W3Ni (Pm-3m) | r2SCAN | density of states within about 0.2 eV of the Fermi energy 0.715 states/eV per atom | mean Fermi speed 5.602 10⁵ m/s
Ti₅Al₂C₃ MAX phase, +1% biaxial strain in the (10-10) plane | PBEsol | density of states within about 0.2 eV of the Fermi energy 0.336 states/eV per atom | E_strained − E_unstrained 2.816 meV per atom | mean in-plane stress (negative in compression) 3.464 GPa